First-principles data

crystal  system  method  remark  phonon thermal conductivity at 300 K with the defect's mass mismatch but unchanged force constants [W/m-K]  lattice thermal conductivity at 300 K with defect scattering from force-constant changes only [W/m-K]
4H-SiC  Ru-on-C substitution, 4H polytype, quasi-cubic C site, charge q = 0, defect density 1 × 10²⁰ cm⁻³, orientation-averaged  r2SCAN + T-matrix and Boltzmann transport  this method missed its lab check  168  225